First-principles data

SevenNet-l3i5 (machine-learned potential) run on BeP₂ (beryllium diphosphide) (C2/c), substitutional Mg impurity at the P site (Mg_P) (site 2 of 5), substituted fraction x = 1/32 finished: substitution energy E_sub = 1.55 eV
HSE run on Ca₆SeTe₅ (C2/m), substitutional I impurity at the Te site (I_Te) (site 1 of 3), substituted fraction x = 1/20 (remark: doubtful) finished: substitution energy E_sub = 1.11 eV
PBEsol+D3(BJ) run on Ga₅InP₃As₃ (Pmm2), substitutional Ge impurity at the As site (Ge_As) (site 1 of 2), substituted fraction x = 1/6 (remark: doubtful: it includes the strain energy of another functional's geometry) finished: substitution energy E_sub = 1.19 eV
r²SCAN run on zinc-blende boron nitride, substitutional P impurity at the N site (P_N), substituted fraction x = 1/27 finished: substitution energy E_sub = 7.11 eV
r2SCAN+rVV10 run on delafossite copper aluminum dioxide (R3̄m), substitutional Tl impurity at the Al site (Tl_Al), substituted fraction x = 1/16 (remark: doubtful: it includes the strain energy of another functional's geometry) finished: substitution energy E_sub = 8.35 eV
HSE run on Ru₂SrP₂ (I4/mmm), substitutional Cu impurity at the Ru site (Cu_Ru), substituted fraction x = 1/10 finished: substitution energy E_sub = 1.97 eV
r²SCAN run on Ga₅InN₅As (Cm), substitutional Zn impurity at the Ga site (Zn_Ga) (site 2 of 5), substituted fraction x = 1/15 (remark: doubtful) finished: substitution energy E_sub = 0.26 eV
HSE run on B₃As₂Sb (I4̄m2), substitutional Se impurity at the As site (Se_As), substituted fraction x = 1/10 (remark: doubtful: it includes the strain energy of another functional's geometry) finished: substitution energy E_sub = 2.17 eV
mBEEF run on Sc₃SiC (Pm3̄m), substitutional Pb impurity at the Si site (Pb_Si), substituted fraction x = 1/8 (remark: doubtful: it includes the strain energy of another functional's geometry) finished: substitution energy E_sub = -0.41 eV
rVV10 run on ordered HfSnS₁.₅Se₂.₅ (P3m1), substitutional Bi impurity at the Se site (Bi_Se) (site 3 of 5), substituted fraction x = 1/15 finished: substitution energy E_sub = 2.69 eV
GGA-PBEsol run on ordered In₀.₅Ga₀.₅P₀.₂₅As₀.₇₅ (Pm), substitutional N impurity at the As site (N_As) (site 6 of 6), substituted fraction x = 1/12 finished: substitution energy E_sub = 1.32 eV
r²SCAN run on η-Fe₅Si₃, substitutional Cu impurity at the Fe site (Cu_Fe) (8-fold site), substituted fraction x = 1/20 finished: substitution energy E_sub = 0.83 eV
GAM run on WNb₂TaS₈ (Pmm2), substitutional P impurity at the S site (P_S) (next to 1 Nb and 2 Ta), substituted fraction x = 1/16 (remark: doubtful: it includes the strain energy of another functional's geometry) finished: substitution energy E_sub = 1.83 eV
HSE run on Sr₂CuO₃ (distrontium copper trioxide) (Immm), substitutional Mg impurity at the Cu site (Mg_Cu), substituted fraction x = 1/5 (remark: doubtful: it includes the strain energy of another functional's geometry) finished: substitution energy E_sub = -2.92 eV
WC run on ordered Cd₀.₈Hg₀.₂S₀.₆Te₀.₄ (Cm), substitutional Se impurity at the Te site (Se_Te) (next to 2 Cd and 2 Hg), substituted fraction x = 1/6 (remark: doubtful: it includes the strain energy of another functional's geometry) finished: substitution energy E_sub = -0.45 eV
r²SCAN run on Ba4Pd3 (I-43d), Ni substituting for Pd, 1 in 12 finished: substitution energy E_sub = 1.75 eV
HSE run on ordered Mg₁.₅Cd₀.₅SnO₄ (Imm2), substitutional N impurity at the O site (N_O) (next to 1 Cd, 2 Mg and 1 Sn), substituted fraction x = 1/16 (remark: doubtful: it includes the strain energy of another functional's geometry) finished: substitution energy E_sub = 5.34 eV
LDA run on Ca4Sn2N (I41/amd), P substituting for N, 1 in 4 finished: substitution energy E_sub = 1.46 eV
PET-OMat-S (machine-learned potential) run on Nb₃S₄ (P6₃/m), substitutional Ir impurity at the Nb site (Ir_Nb), substituted fraction x = 1/12 finished: substitution energy E_sub = 2.97 eV
LDA run on Ga₆Ti (P6₃/mmc), substitutional Mg impurity at the Ti site (Mg_Ti), substituted fraction x = 1/6 (remark: doubtful: it includes the strain energy of another functional's geometry) finished: substitution energy E_sub = 1.98 eV
GGA-PBEsol run on GaNiIr₂ (Fm3̄m), substitutional Ru impurity at the Ir site (Ru_Ir), substituted fraction x = 1/16 finished: substitution energy E_sub = 0.12 eV
LDA run on Cu₃Y₃Sb₄ (I4̄3d), substitutional Ge impurity at the Sb site (Ge_Sb), substituted fraction x = 1/16 (remark: doubtful: it includes the strain energy of another functional's geometry) finished: substitution energy E_sub = 0.84 eV
rSCAN run on L12 Ir₃Ti (Pm3̄m), substitutional Ag impurity at the Ti site (Ag_Ti), substituted fraction x = 1/8 (remark: doubtful: it includes the strain energy of another functional's geometry) finished: substitution energy E_sub = 5.13 eV
mBEEF run on BeAs₂ (C2/c), substitutional P impurity at the As site (P_As) (site 2 of 5), substituted fraction x = 1/16 finished: substitution energy E_sub = 0.00 eV